Relaxed structures from a DFT study of these cases:
- tricarbonyl(1,3-cyclohexadiene)ruthenium adsorbed on a full inhibitor layer of acetylacetone (enol) (bound by Hacac → C5H7O2* + ½ H2; 2.7 per nm²) on bare Cu(111)
- the reaction Ru(chd)(CO)3 → Ru(CO)3* + chd* (Ru(chd)(CO)3 = tricarbonyl(1,3-cyclohexadiene)ruthenium) at a full inhibitor layer of acetylacetone (enol) (bound by Hacac → C5H7O2* + ½ H2; 2.7 per nm²) on bare Cu(111)
- the reaction Ru(chd)(CO)3 → Ru(chd)(CO)2* + CO* (Ru(chd)(CO)3 = tricarbonyl(1,3-cyclohexadiene)ruthenium) at a full inhibitor layer of acetylacetone (enol) (bound by Hacac → C5H7O2* + ½ H2; 2.7 per nm²) on bare Cu(111)
- the reaction [C5H7O2]* + Ru(chd)(CO)3 → [C5H7O2]Ru(chd)(CO)2* + CO (Ru(chd)(CO)3 = tricarbonyl(1,3-cyclohexadiene)ruthenium) at a full inhibitor layer of acetylacetone (enol) (bound by Hacac → C5H7O2* + ½ H2; 2.7 per nm²) on bare Cu(111)
- tricarbonyl(1,3-cyclohexadiene)ruthenium adsorbed on a full inhibitor layer of acetylacetone (enol) (bound by Hacac → C5H7O2* + ½ H2; 2.7 per nm²), less one molecule per cell, on bare Cu(111)
- the reaction Ru(chd)(CO)3 → Ru(chd)(CO)2* + CO* (Ru(chd)(CO)3 = tricarbonyl(1,3-cyclohexadiene)ruthenium) at a full inhibitor layer of acetylacetone (enol) (bound by Hacac → C5H7O2* + ½ H2; 2.7 per nm²), less one molecule per cell, on bare Cu(111)
- the reaction Ru(chd)(CO)3 → Ru(CO)3* + chd* (Ru(chd)(CO)3 = tricarbonyl(1,3-cyclohexadiene)ruthenium) at a full inhibitor layer of acetylacetone (enol) (bound by Hacac → C5H7O2* + ½ H2; 2.7 per nm²), less one molecule per cell, on bare Cu(111)
- the reaction [C5H7O2]* + Ru(chd)(CO)3 → [C5H7O2]Ru(chd)(CO)2* + CO (Ru(chd)(CO)3 = tricarbonyl(1,3-cyclohexadiene)ruthenium) at a full inhibitor layer of acetylacetone (enol) (bound by Hacac → C5H7O2* + ½ H2; 2.7 per nm²), less one molecule per cell, on bare Cu(111)

They can include metastable forms and reference structures, such as a clean host or a free molecule. Learned potentials proposed many of the starting structures, and made any amorphous part.

A slab (C24Cu108H29O9Ru), relaxed in r2SCAN+rVV10 with the first 54 atoms held:
171
Lattice="13.0813 0 0 -6.5407 11.3288 0 0 0 27.5" pbc="T T F"
Cu 2.907 0 6
Cu 7.267 0 6
Cu 11.628 0 6
Cu 0.727 1.259 6
Cu 5.087 1.259 6
Cu 9.448 1.259 6
Cu -1.454 2.518 6
Cu 2.907 2.518 6
Cu 7.267 2.518 6
Cu 0.727 3.776 6
Cu 5.087 3.776 6
Cu 9.448 3.776 6
Cu -1.454 5.035 6
Cu 2.907 5.035 6
Cu 7.267 5.035 6
Cu -3.634 6.294 6
Cu 0.727 6.294 6
Cu 5.087 6.294 6
Cu -1.454 7.553 6
Cu 2.907 7.553 6
Cu 7.267 7.553 6
Cu -3.634 8.811 6
Cu 0.727 8.811 6
Cu 5.087 8.811 6
Cu -5.814 10.07 6
Cu -1.453 10.07 6
Cu 2.907 10.07 6
Cu 1.454 0 8.055
Cu 5.814 0 8.055
Cu 10.174 0 8.055
Cu -0.727 1.259 8.055
Cu 3.634 1.259 8.055
Cu 7.994 1.259 8.055
Cu 1.454 2.518 8.055
Cu 5.814 2.518 8.055
Cu 10.174 2.518 8.055
Cu -0.727 3.776 8.055
Cu 3.634 3.776 8.055
Cu 7.994 3.776 8.055
Cu -2.907 5.035 8.055
Cu 1.454 5.035 8.055
Cu 5.814 5.035 8.055
Cu -0.727 6.294 8.055
Cu 3.634 6.294 8.055
Cu 7.994 6.294 8.055
Cu -2.907 7.553 8.055
Cu 1.454 7.553 8.055
Cu 5.814 7.553 8.055
Cu -5.087 8.811 8.055
Cu -0.727 8.811 8.055
Cu 3.634 8.811 8.055
Cu -2.907 10.07 8.055
Cu 1.454 10.07 8.055
Cu 5.814 10.07 8.055
Cu 4.348 10.049 10.037
Cu 8.732 0.001 10.111
Cu 2.149 1.238 10.081
Cu 6.548 1.258 10.098
Cu 10.891 1.251 10.132
Cu -0.028 2.496 10.127
Cu 4.348 2.498 10.059
Cu 8.712 2.523 10.135
Cu 2.172 3.755 10.089
Cu 6.538 3.772 10.081
Cu 10.891 3.753 10.149
Cu 0.004 5.033 10.123
Cu 4.345 5.043 10.1
Cu 8.71 5.025 10.102
Cu -2.196 6.274 10.076
Cu 2.183 6.266 10.116
Cu 0.025 7.524 10.091
Cu 4.349 7.549 10.109
Cu -2.205 8.798 10.123
Cu 2.192 8.813 10.081
Cu 6.517 8.792 10.114
Cu -4.358 10.026 10.097
Cu -0.023 10.048 10.094
Cu -2.182 11.298 10.083
Cu 6.533 11.324 10.091
Cu 6.51 6.297 10.162
Cu 8.709 7.545 10.158
Cu 5.06 3.733 12.034
Cu -1.401 7.515 12.039
Cu 5.066 1.223 12.091
Cu 2.913 2.434 12.072
Cu 0.719 3.767 12.104
Cu -1.394 5.046 12.127
Cu 7.194 5.069 12.113
Cu -3.628 6.297 12.117
Cu 2.873 7.571 12.115
Cu 0.741 8.806 12.091
Cu -5.806 10.066 12.083
Cu -3.648 11.317 12.071
Cu 0.717 11.297 12.118
Cu 5.108 11.27 12.085
Cu 0.746 1.211 12.192
Cu 9.391 1.216 12.172
Cu 7.181 2.434 12.16
Cu 11.639 2.489 12.235
Cu 9.442 3.786 12.157
Cu 2.882 4.911 12.164
Cu 7.222 7.558 12.222
Cu 5.067 8.793 12.179
Cu -1.419 10.078 12.166
Cu 2.883 10.057 12.174
Cu 0.786 6.294 12.26
Cu 5.002 6.301 12.277
Cu -3.632 8.796 12.253
C 4.363 10.106 13.519
O 7.754 3.71 13.651
O 10.059 5.193 13.807
O 10.311 2.02 13.865
O 0.059 2.26 13.92
O -2.201 9.406 13.891
O -4.707 8.236 14.062
C 3.088 4.314 14.172
Ru 3.005 6.223 14.347
H -0.053 6.005 14.437
H 0.008 8.492 14.36
C 4.875 6.237 14.564
O 3.232 3.26 14.673
O 4.407 10.194 14.693
H 4.773 0.629 14.805
H 2.055 9.435 14.818
C 7.698 3.876 14.928
C 0.759 6.555 14.913
C 9.699 5.338 15.031
C -2.541 10.005 14.973
H 8.547 0.771 15.102
C 10.487 1.648 15.074
C -0.112 1.855 15.127
O 5.905 6.186 15.105
H 5.628 3.548 15.236
C 0.485 8.008 15.22
C -4.758 8.889 15.156
H 1.814 0.976 15.278
H -2.315 7.147 15.286
H 6.206 8.795 15.335
H 6.616 2.116 15.398
H -0.59 10.778 15.372
C -1.634 11.089 15.465
C 6.579 3.183 15.629
C 8.608 4.677 15.608
C 1.762 8.749 15.616
C -3.728 9.719 15.64
C 11.724 1.664 15.727
C 9.294 1.121 15.817
C 1.118 1.526 15.916
C 1.513 5.825 15.879
C -2.548 6.253 15.868
C 2.893 7.791 15.894
H -0.249 8.054 16.037
C 7.08 8.772 15.983
H 1.302 4.789 16.121
H -1.601 5.76 16.111
H 1.633 2.441 16.214
H 3.833 8.254 16.176
H 8.858 1.921 16.42
H 4.685 0.062 16.489
H 9.576 0.305 16.482
C 2.624 6.497 16.452
H 7.077 7.804 16.49
H 1.588 9.369 16.508
H -3.914 10.24 16.569
H 11.729 1.304 16.748
H 6.604 3.331 16.708
H 8.437 4.834 16.665
H 7.011 9.565 16.727
H 0.885 0.943 16.805
H -3.045 6.535 16.795
H 3.276 6.004 17.163

A slab (C24Cu108H29O9Ru), relaxed in r2SCAN+rVV10 with the first 54 atoms held:
171
Lattice="13.0813 0 0 -6.5407 11.3288 0 0 0 27.5" pbc="T T F"
Cu 2.907 0 6
Cu 7.267 0 6
Cu 11.628 0 6
Cu 0.727 1.259 6
Cu 5.087 1.259 6
Cu 9.448 1.259 6
Cu -1.454 2.518 6
Cu 2.907 2.518 6
Cu 7.267 2.518 6
Cu 0.727 3.776 6
Cu 5.087 3.776 6
Cu 9.448 3.776 6
Cu -1.454 5.035 6
Cu 2.907 5.035 6
Cu 7.267 5.035 6
Cu -3.634 6.294 6
Cu 0.727 6.294 6
Cu 5.087 6.294 6
Cu -1.454 7.553 6
Cu 2.907 7.553 6
Cu 7.267 7.553 6
Cu -3.634 8.811 6
Cu 0.727 8.811 6
Cu 5.087 8.811 6
Cu -5.814 10.07 6
Cu -1.453 10.07 6
Cu 2.907 10.07 6
Cu 1.454 0 8.055
Cu 5.814 0 8.055
Cu 10.174 0 8.055
Cu -0.727 1.259 8.055
Cu 3.634 1.259 8.055
Cu 7.994 1.259 8.055
Cu 1.454 2.518 8.055
Cu 5.814 2.518 8.055
Cu 10.174 2.518 8.055
Cu -0.727 3.776 8.055
Cu 3.634 3.776 8.055
Cu 7.994 3.776 8.055
Cu -2.907 5.035 8.055
Cu 1.454 5.035 8.055
Cu 5.814 5.035 8.055
Cu -0.727 6.294 8.055
Cu 3.634 6.294 8.055
Cu 7.994 6.294 8.055
Cu -2.907 7.553 8.055
Cu 1.454 7.553 8.055
Cu 5.814 7.553 8.055
Cu -5.087 8.811 8.055
Cu -0.727 8.811 8.055
Cu 3.634 8.811 8.055
Cu -2.907 10.07 8.055
Cu 1.454 10.07 8.055
Cu 5.814 10.07 8.055
Cu 6.523 8.8 10.039
Cu 8.724 0.004 10.089
Cu 2.154 1.247 10.094
Cu 6.533 1.262 10.098
Cu 10.886 1.257 10.1
Cu -0.022 2.498 10.118
Cu 4.343 2.501 10.067
Cu 8.711 2.514 10.138
Cu 2.18 3.77 10.098
Cu 6.531 3.765 10.095
Cu 10.893 3.754 10.143
Cu -0.021 5.026 10.113
Cu 4.343 5.036 10.112
Cu 8.719 5.031 10.114
Cu -2.194 6.282 10.146
Cu 2.188 6.272 10.096
Cu 6.506 6.286 10.126
Cu -0.003 7.532 10.119
Cu 4.366 7.546 10.122
Cu 8.706 7.543 10.111
Cu -2.181 8.787 10.109
Cu 2.164 8.784 10.085
Cu -4.372 10.038 10.111
Cu 4.364 10.038 10.088
Cu -0.01 10.051 10.078
Cu -6.536 11.323 10.108
Cu -2.186 11.303 10.089
Cu 5.051 1.243 12.12
Cu 2.914 2.482 12.097
Cu 5.035 3.736 12.076
Cu 0.737 3.762 12.094
Cu 9.426 3.764 12.138
Cu 7.204 5.054 12.104
Cu 0.771 6.267 12.143
Cu 2.883 7.548 12.138
Cu 7.207 7.564 12.119
Cu 0.76 8.827 12.119
Cu 2.898 10.044 12.079
Cu -5.811 10.065 12.145
Cu -1.467 10.12 12.118
Cu -3.635 11.32 12.117
Cu 0.726 11.325 12.087
Cu 5.077 11.266 12.066
Cu 0.759 1.229 12.186
Cu 9.419 1.197 12.169
Cu 7.182 2.446 12.172
Cu -1.418 2.458 12.177
Cu -1.378 5.018 12.196
Cu 2.862 4.973 12.216
Cu 5.035 6.268 12.25
Cu 9.38 6.317 12.155
Cu -1.423 7.511 12.16
Cu -3.633 8.845 12.154
Cu 5.051 8.798 12.22
C 6.574 8.902 13.555
O 7.89 3.587 13.714
O -0.832 8.913 13.727
O 10.621 1.59 13.844
O -2.664 4.63 13.772
O -3.342 7.621 13.885
O 0.352 1.796 14.072
C 5.268 6.008 14.374
Ru 3.393 6.288 14.43
H 1.987 8.842 14.402
H 0.54 6.845 14.742
O 6.639 8.847 14.729
H 2.542 10.985 14.681
C 2.943 4.496 14.771
H 0.083 11.019 14.771
C 10.784 0.879 14.909
O 6.316 5.829 14.862
C -1.17 9.317 14.911
H -4.639 11.085 14.883
C 0.193 0.986 15.038
C 8.041 3.461 14.986
C 10.36 4.346 15.018
C -3.217 7.91 15.119
C 2.256 8.069 15.114
H 6.584 1.938 15.216
O 2.663 3.489 15.273
H -0.662 4.006 15.33
C 1.436 6.932 15.356
C 9.539 0.269 15.468
C 12.007 0.609 15.52
H 4.282 8.799 15.526
C -0.283 10.34 15.547
C 1.425 0.386 15.646
C 9.213 3.835 15.642
H 8.258 6.588 15.62
C -2.261 8.821 15.606
H 8.822 1.058 15.704
C 6.894 2.853 15.728
H 6.041 3.535 15.686
H -1.197 5.641 15.702
C 3.53 8.047 15.735
C -1.47 4.585 15.793
H 2.137 1.177 15.887
H 0.589 9.853 15.995
C -4.139 7.27 16.111
H -0.804 10.904 16.32
H 3.18 10.987 16.35
H 5.441 11.285 16.382
C 3.782 6.875 16.52
H -5.331 11.103 16.521
H 8.366 8.044 16.623
H -2.368 9.135 16.638
H 9.264 3.666 16.709
H 0.952 5.328 16.683
C 1.343 6.344 16.745
H 7.132 2.64 16.77
H -1.56 4.319 16.845
H -3.561 6.739 16.872
H 4.803 6.739 16.865
H 0.61 6.92 17.326
C 2.712 6.34 17.44
H 2.978 5.328 17.755
H 2.686 6.949 18.353

A slab (C15Cu108H21O6), relaxed in r2SCAN+rVV10 with the first 54 atoms held:
150
Lattice="13.0813 0 0 -6.5407 11.3288 0 0 0 25" pbc="T T F"
Cu 2.907 0 6
Cu 7.267 0 6
Cu 11.628 0 6
Cu 0.727 1.259 6
Cu 5.087 1.259 6
Cu 9.448 1.259 6
Cu -1.454 2.518 6
Cu 2.907 2.518 6
Cu 7.267 2.518 6
Cu 0.727 3.776 6
Cu 5.087 3.776 6
Cu 9.448 3.776 6
Cu -1.454 5.035 6
Cu 2.907 5.035 6
Cu 7.267 5.035 6
Cu -3.634 6.294 6
Cu 0.727 6.294 6
Cu 5.087 6.294 6
Cu -1.454 7.553 6
Cu 2.907 7.553 6
Cu 7.267 7.553 6
Cu -3.634 8.811 6
Cu 0.727 8.811 6
Cu 5.087 8.811 6
Cu -5.814 10.07 6
Cu -1.453 10.07 6
Cu 2.907 10.07 6
Cu 1.454 0 8.056
Cu 5.814 0 8.056
Cu 10.174 0 8.056
Cu -0.727 1.259 8.056
Cu 3.634 1.259 8.056
Cu 7.994 1.259 8.056
Cu 1.454 2.518 8.056
Cu 5.814 2.518 8.056
Cu 10.174 2.518 8.056
Cu -0.727 3.776 8.056
Cu 3.634 3.776 8.056
Cu 7.994 3.776 8.056
Cu -2.907 5.035 8.056
Cu 1.454 5.035 8.056
Cu 5.814 5.035 8.056
Cu -0.727 6.294 8.056
Cu 3.634 6.294 8.056
Cu 7.994 6.294 8.056
Cu -2.907 7.553 8.056
Cu 1.454 7.553 8.056
Cu 5.814 7.553 8.056
Cu -5.087 8.811 8.056
Cu -0.727 8.811 8.056
Cu 3.634 8.811 8.056
Cu -2.907 10.07 8.056
Cu 1.454 10.07 8.056
Cu 5.814 10.07 8.056
Cu 2.181 1.256 10.076
Cu 6.54 1.254 10.109
Cu 10.893 1.255 10.12
Cu -0.015 2.512 10.125
Cu 4.361 2.505 10.079
Cu 2.163 3.762 10.115
Cu 6.545 3.754 10.104
Cu 10.894 3.751 10.14
Cu -0.01 5.006 10.117
Cu 4.359 5.02 10.084
Cu 8.721 5.027 10.121
Cu -2.187 6.289 10.145
Cu 2.188 6.279 10.079
Cu 6.531 6.272 10.091
Cu -0.021 7.538 10.139
Cu 4.354 7.54 10.085
Cu 8.705 7.542 10.087
Cu -2.186 8.784 10.104
Cu 2.146 8.783 10.114
Cu 6.524 8.806 10.078
Cu 0 10.039 10.095
Cu 4.34 10.047 10.073
Cu -4.368 10.058 10.089
Cu -2.189 11.32 10.07
Cu 2.184 11.327 10.107
Cu 6.531 11.321 10.068
Cu 8.719 2.507 10.151
Cu 0.77 1.166 12.073
Cu 5.063 1.238 12.137
Cu 2.936 2.475 12.117
Cu 5.044 3.756 12.112
Cu 9.449 3.777 12.146
Cu 2.93 5.013 12.14
Cu -1.366 5.051 12.139
Cu 7.188 5.065 12.132
Cu 0.792 6.247 12.094
Cu 5.057 6.275 12.138
Cu 9.34 6.337 12.137
Cu 2.921 7.516 12.132
Cu 7.189 7.558 12.103
Cu 5.064 8.773 12.139
Cu -3.679 8.858 12.1
Cu 2.909 10.007 12.118
Cu 7.252 10.038 12.131
Cu -1.476 10.115 12.069
Cu 5.112 11.219 12.072
Cu -3.634 11.319 12.135
Cu 0.711 11.296 12.116
Cu 9.421 1.148 12.189
Cu 7.194 2.438 12.183
Cu 11.66 2.415 12.18
Cu 0.813 3.741 12.211
Cu -1.432 7.565 12.21
Cu 0.763 8.806 12.224
O 7.993 3.605 13.705
O -2.536 4.636 13.733
O -0.12 2.873 13.84
O -2.994 7.478 13.788
O 10.478 1.67 13.871
O -0.365 8.322 13.949
H 7.875 8.577 14.817
H 0.408 10.713 14.845
H 2.153 1.886 14.891
C 0.068 2.219 14.926
C -3.136 8.139 14.882
H 3.282 10.654 14.928
C 10.905 1.136 14.951
C 8.109 3.664 14.985
C -2.686 4.654 14.996
C -0.796 8.988 14.951
H 6.736 2.115 15.439
C 12.17 1.396 15.497
H 6.051 3.724 15.485
H -0.641 4.657 15.542
H -1.377 6.241 15.489
C -4.494 8.102 15.505
C -2.103 8.887 15.455
C 9.983 0.165 15.617
C 1.416 2.356 15.557
H 1.689 3.413 15.618
C 9.229 4.187 15.631
H 8.267 7.061 15.611
C 0.178 9.932 15.583
H 9.009 0.637 15.769
C 6.939 3.143 15.756
C -1.549 5.207 15.795
H 1.116 9.411 15.785
H -2.336 9.453 16.346
H 12.424 0.89 16.419
H 1.472 1.893 16.541
H -4.53 8.606 16.469
H -0.203 10.394 16.493
H 3.828 11.12 16.563
H 9.21 4.214 16.712
H 7.091 3.179 16.833
H -1.727 5.163 16.868

A slab (C24Cu108H29O9Ru), relaxed in r2SCAN+rVV10 with the first 54 atoms held:
171
Lattice="13.0813 0 0 -6.5407 11.3288 0 0 0 27.5" pbc="T T F"
Cu 2.907 0 6
Cu 7.267 0 6
Cu 11.628 0 6
Cu 0.727 1.259 6
Cu 5.087 1.259 6
Cu 9.448 1.259 6
Cu -1.454 2.518 6
Cu 2.907 2.518 6
Cu 7.267 2.518 6
Cu 0.727 3.776 6
Cu 5.087 3.776 6
Cu 9.448 3.776 6
Cu -1.454 5.035 6
Cu 2.907 5.035 6
Cu 7.267 5.035 6
Cu -3.634 6.294 6
Cu 0.727 6.294 6
Cu 5.087 6.294 6
Cu -1.454 7.553 6
Cu 2.907 7.553 6
Cu 7.267 7.553 6
Cu -3.634 8.811 6
Cu 0.727 8.811 6
Cu 5.087 8.811 6
Cu -5.814 10.07 6
Cu -1.453 10.07 6
Cu 2.907 10.07 6
Cu 1.454 0 8.055
Cu 5.814 0 8.055
Cu 10.174 0 8.055
Cu -0.727 1.259 8.055
Cu 3.634 1.259 8.055
Cu 7.994 1.259 8.055
Cu 1.454 2.518 8.055
Cu 5.814 2.518 8.055
Cu 10.174 2.518 8.055
Cu -0.727 3.776 8.055
Cu 3.634 3.776 8.055
Cu 7.994 3.776 8.055
Cu -2.907 5.035 8.055
Cu 1.454 5.035 8.055
Cu 5.814 5.035 8.055
Cu -0.727 6.294 8.055
Cu 3.634 6.294 8.055
Cu 7.994 6.294 8.055
Cu -2.907 7.553 8.055
Cu 1.454 7.553 8.055
Cu 5.814 7.553 8.055
Cu -5.087 8.811 8.055
Cu -0.727 8.811 8.055
Cu 3.634 8.811 8.055
Cu -2.907 10.07 8.055
Cu 1.454 10.07 8.055
Cu 5.814 10.07 8.055
Cu 8.726 0 10.102
Cu 2.177 1.251 10.062
Cu 6.539 1.251 10.094
Cu 10.899 1.261 10.121
Cu -0.017 2.514 10.122
Cu 4.349 2.504 10.062
Cu 8.722 2.507 10.138
Cu 2.156 3.768 10.107
Cu 6.539 3.77 10.105
Cu 10.891 3.761 10.139
Cu -0.016 5.013 10.123
Cu 4.361 5.034 10.089
Cu 8.708 5.027 10.115
Cu -2.189 6.289 10.121
Cu 2.176 6.282 10.078
Cu 6.537 6.277 10.061
Cu -0.029 7.538 10.096
Cu 4.366 7.533 10.099
Cu 2.175 8.792 10.068
Cu 6.531 8.778 10.102
Cu -4.365 10.034 10.105
Cu -0.028 10.05 10.09
Cu 4.349 10.055 10.074
Cu -2.181 11.292 10.095
Cu 6.535 11.312 10.068
Cu 8.71 7.55 10.17
Cu -2.198 8.804 10.191
Cu 2.887 0 12.065
Cu 0.754 1.183 12.073
Cu 5.046 1.259 12.079
Cu 7.177 2.414 12.144
Cu 2.901 2.489 12.103
Cu 5.015 3.746 12.092
Cu 9.457 3.765 12.134
Cu 2.907 5.027 12.134
Cu -1.413 5.055 12.147
Cu 7.199 5.052 12.144
Cu 0.768 6.285 12.096
Cu 2.903 7.53 12.126
Cu 0.769 8.802 12.065
Cu 5.053 8.8 12.131
Cu 2.909 10.013 12.114
Cu 7.241 10.041 12.117
Cu 5.113 11.244 12.082
Cu 0.733 11.291 12.1
Cu 9.427 1.145 12.186
Cu 11.661 2.44 12.179
Cu 0.799 3.769 12.202
Cu 5.029 6.278 12.181
Cu 9.415 6.331 12.156
Cu -1.446 7.549 12.179
Cu 7.219 7.551 12.218
Cu -1.417 10.12 12.239
Cu -3.677 8.826 12.304
O 7.939 3.555 13.61
C 6.419 6.308 13.578
O 10.433 1.82 13.837
O -0.317 3.28 13.827
O -2.819 5.02 13.759
O -1.001 7.586 14.145
O -3.403 9.271 14.429
C -1.1 9.935 14.468
H 4.345 0.979 14.643
C -0.502 8.638 14.617
C -2.497 10.17 14.58
H 2.642 0.471 14.717
O 6.449 6.16 14.74
H 6.126 8.823 14.674
H -0.484 10.765 14.8
C 8 3.557 14.904
H -5.928 11.03 14.898
C 3.656 0.228 15.038
C 10.82 1.469 15.005
C -0.183 2.833 15.02
C 10.121 4.842 15.025
H 3.581 10.816 15.1
H 6.775 1.859 15.236
H 1.923 2.757 15.215
H 1.315 7.644 15.157
H 5.939 3.399 15.331
H 1.372 9.42 15.341
C 0.748 8.53 15.442
H -0.97 5.473 15.454
C -1.121 1.995 15.628
C 6.867 2.886 15.604
C 9.042 4.147 15.594
H 1.223 4.301 15.647
C 10.014 0.41 15.684
H 8.955 0.681 15.66
C 1.074 3.221 15.731
C 6.348 9.166 15.682
C 6.94 10.444 15.79
C -1.944 5.445 15.936
H 3.692 0.265 16.131
H -2.236 6.485 16.121
H 0.454 8.447 16.495
Ru -4.597 9.003 16.488
H -0.905 1.652 16.63
H 4.431 8.984 16.617
H 10.333 0.225 16.708
H 6.981 2.893 16.686
H 9.011 4.097 16.672
H 5.42 7.545 16.716
H 1.077 2.925 16.778
C 5.458 8.633 16.784
H -1.906 4.923 16.891
C 8.249 7.209 16.946
C -5.628 10.818 17.054
H 1.43 0.427 17.216
C -2.99 9.153 17.414
O 7.933 6.24 17.496
O -1.996 9.234 18.005
C 7.296 9.785 18.059
C 5.959 9.078 18.169
H 5.237 9.752 18.649
H 6.062 8.216 18.832
H -5.289 9.959 19.01

A slab (C23Cu108H29O8Ru), relaxed in r2SCAN+rVV10 with the first 54 atoms held:
169
Lattice="13.0813 0 0 -6.5407 11.3288 0 0 0 27.5" pbc="T T F"
Cu 2.907 0 6
Cu 7.267 0 6
Cu 11.628 0 6
Cu 0.727 1.259 6
Cu 5.087 1.259 6
Cu 9.448 1.259 6
Cu -1.454 2.518 6
Cu 2.907 2.518 6
Cu 7.267 2.518 6
Cu 0.727 3.776 6
Cu 5.087 3.776 6
Cu 9.448 3.776 6
Cu -1.454 5.035 6
Cu 2.907 5.035 6
Cu 7.267 5.035 6
Cu -3.634 6.294 6
Cu 0.727 6.294 6
Cu 5.087 6.294 6
Cu -1.454 7.553 6
Cu 2.907 7.553 6
Cu 7.267 7.553 6
Cu -3.634 8.811 6
Cu 0.727 8.811 6
Cu 5.087 8.811 6
Cu -5.814 10.07 6
Cu -1.453 10.07 6
Cu 2.907 10.07 6
Cu 1.454 0 8.055
Cu 5.814 0 8.055
Cu 10.174 0 8.055
Cu -0.727 1.259 8.055
Cu 3.634 1.259 8.055
Cu 7.994 1.259 8.055
Cu 1.454 2.518 8.055
Cu 5.814 2.518 8.055
Cu 10.174 2.518 8.055
Cu -0.727 3.776 8.055
Cu 3.634 3.776 8.055
Cu 7.994 3.776 8.055
Cu -2.907 5.035 8.055
Cu 1.454 5.035 8.055
Cu 5.814 5.035 8.055
Cu -0.727 6.294 8.055
Cu 3.634 6.294 8.055
Cu 7.994 6.294 8.055
Cu -2.907 7.553 8.055
Cu 1.454 7.553 8.055
Cu 5.814 7.553 8.055
Cu -5.087 8.811 8.055
Cu -0.727 8.811 8.055
Cu 3.634 8.811 8.055
Cu -2.907 10.07 8.055
Cu 1.454 10.07 8.055
Cu 5.814 10.07 8.055
Cu 8.725 0 10.109
Cu 2.183 1.253 10.074
Cu 6.536 1.252 10.101
Cu 10.893 1.262 10.125
Cu -0.017 2.514 10.125
Cu 4.354 2.503 10.072
Cu 8.719 2.507 10.14
Cu 2.155 3.765 10.115
Cu 6.538 3.76 10.096
Cu 10.892 3.761 10.139
Cu -0.016 5.013 10.125
Cu 4.352 5.022 10.08
Cu 8.715 5.02 10.105
Cu -2.186 6.292 10.128
Cu 2.179 6.281 10.085
Cu 6.533 6.274 10.102
Cu -0.021 7.534 10.1
Cu 4.356 7.541 10.082
Cu 8.714 7.535 10.107
Cu 2.172 8.794 10.072
Cu 6.529 8.798 10.083
Cu -4.365 10.056 10.079
Cu -0.031 10.053 10.103
Cu 4.349 10.054 10.075
Cu -2.178 11.291 10.115
Cu 6.532 11.324 10.068
Cu -2.168 8.804 10.158
Cu 0.755 1.191 12.082
Cu 5.044 1.255 12.106
Cu 2.908 2.485 12.118
Cu 5.022 3.763 12.1
Cu 9.448 3.768 12.131
Cu 2.916 5.028 12.142
Cu -1.415 5.061 12.145
Cu 7.188 5.072 12.124
Cu 0.772 6.285 12.104
Cu 5.048 6.282 12.128
Cu 9.396 6.348 12.145
Cu 2.913 7.529 12.125
Cu 7.226 7.549 12.131
Cu -3.667 8.823 12.119
Cu 0.764 8.807 12.067
Cu 5.064 8.777 12.124
Cu 2.912 10.014 12.118
Cu 7.257 10.051 12.095
Cu 5.11 11.239 12.081
Cu -3.656 11.315 12.11
Cu 0.716 11.291 12.104
Cu 9.42 1.151 12.201
Cu 7.179 2.421 12.151
Cu 11.654 2.441 12.186
Cu 0.797 3.769 12.208
Cu -1.455 7.559 12.202
Cu -1.467 10.108 12.32
O 7.861 3.686 13.593
O -2.863 5.076 13.73
O -0.315 3.283 13.842
O 10.395 1.892 13.859
O -0.775 7.658 14.144
H 7.712 7.215 14.348
H 7.267 9.687 14.253
C -1.204 9.969 14.491
C -0.393 8.774 14.577
H -0.668 10.89 14.714
H 3.876 0.78 14.809
C 7.912 3.71 14.889
C 10.784 1.52 15.021
C -0.153 2.782 15.01
C 10.055 4.962 15.002
H 5.233 6.584 14.986
H 1.598 8.061 14.956
H 1.956 2.712 15.057
C 7.092 7.659 15.136
C 6.864 9.069 15.059
C -2.529 9.968 15.074
H 1.391 9.823 15.178
H 3.517 10.88 15.183
H 6.762 1.969 15.253
H 5.844 3.459 15.275
C 0.923 8.846 15.298
H -4.189 11.304 15.283
H -1.006 5.468 15.425
O -3.136 8.92 15.386
C -3.105 11.315 15.416
H 8.881 0.787 15.625
C -1.113 1.969 15.621
C 6.794 3.012 15.588
C 8.94 4.329 15.58
C 9.933 0.505 15.713
C 1.142 3.086 15.69
C 6.018 6.777 15.734
H 1.276 4.17 15.751
C -1.989 5.557 15.887
H 6.457 5.808 15.983
H -2.202 6.629 15.969
C 6.315 9.677 16.203
H 6.184 10.75 16.261
H 0.722 8.701 16.366
H 3.633 0.194 16.472
H -0.9 1.618 16.622
H 1.215 2.645 16.683
H 6.883 3.054 16.672
H 8.898 4.308 16.66
H 10.2 0.365 16.759
Ru -4.901 8.704 16.765
H -2.007 5.119 16.883
H 4.343 7.608 16.861
C 5.42 7.433 16.992
C 6.108 8.751 17.299
C 8.677 7.173 17.717
H 5.522 6.769 17.854
C -4.398 9.926 18.097
H 5.836 9.19 18.255
O 8.785 6.215 18.359
O -4.17 10.682 18.941
